| crystal | space group | case | theory | remark | result | experiment |
|---|---|---|---|---|---|---|
| C4H12F2CuN20 | P4nc | - | rVV10 | - | arithmetic mean of the Voigt and Reuss shear moduli 17.19 GPa; Young's modulus (Voigt–Reuss–Hill average) 43.59 GPa; elastic constant C11 67.78 GPa; elastic constant C12 39.03 GPa; elastic constant C13 18.62 GPa; elastic constant C33 29.97 GPa | - |
| ScHf4Fe5 | P4/mmm | - | PBEsol | - | density of electronic states g(E) within roughly 0.2 eV on either side of the Fermi level 0.364 states/eV per atom | - |
| Mg-Pt-Pd-In compound Mg4Pt2PdIn | R-3m | - | HSE06 | - | density of electronic states g(E) within roughly 0.2 eV on either side of the Fermi level 0.279 states/eV per atom | - |
| Mo5Ni4 | I4/mmm | -2% uniaxial strain along [110] | PET-OMat-S (machine-learned potential) | - | average volume per atom 13 Å³ per atom | - |
| Sc6MoO12 (scandium molybdenum oxide) | R-3 | - | PBEsol | doubtful | electron effective mass m* 4.04 mₑ | - |
| IrRbCsCl4Br2 | I-4m2 | (001) plane strained biaxially by +3.6% | AM05 | - | spin polarisation in the vicinity of the Fermi level -61.78 %; largest local spin magnetic moment μ_spin 0.567 μ_B | - |
| Pb6S3SeTe2 | Cm | - | HSE06 | - | calculated smallest valence-to-conduction band gap at the same k-point 1.347 eV | - |
| SnGe3Se3Te | Amm2 | (100) plane strained biaxially by -1% | LDA | - | reflectance R at λ = 589 nm 72.13 %; refractive index at 589 nm 4.115; k (589 nm) 5.736; refractive index at 193 nm 1.359; k (193 nm) 1.949 | - |
| Zr-Fe-Ni-Bi compound Zr4FeNiBi2 | Pm | - | MACE-MPA-0 (machine-learned potential) | - | arithmetic mean of the Voigt and Reuss shear moduli 39.30 GPa; Young's modulus (Voigt–Reuss–Hill average) 102.5 GPa; Poisson's ratio (Hill) 0.304; longitudinal wave velocity of the polycrystalline aggregate 3.954 km/s; polycrystalline transverse sound velocity 2.096 km/s; elastic Debye temperature θD 253.5 K | - |
| rock-salt CdTe | - | (110) plane strained biaxially by -1.5% | MS-B86bl | - | calculated electronic band gap 0.0 eV | unstrained CdTe (zincblende, F-43m): band gap = 1.56 eV (300 K) |
| In6WO12 (indium tungsten oxide) | R-3 | constrained to the Tl6WO12 lattice | HSE06 | - | calculated electronic band gap 2.6 eV | - |
| Hf-V-Sn compound Hf2VSn | P4/mmm | - | PBEsol | - | formation energy -0.2 eV atom⁻¹ | - |